## La4Pt2AuPb [Pmm2]
HSE12s results
calculated band gap: 0.00 eV

## DyRuAsO [P4/nmm]
r2SCAN meta-GGA results
calculated band gap: 0.00 eV

## Ta2NbP3 [R32], (10-10) surface, 4.9 Å film
HSE06 hybrid DFT results
calculated band gap: 0.00 eV

## Mn2Fe [C2/m]
GGA-PBEsol results
calculated band gap: 0.00 eV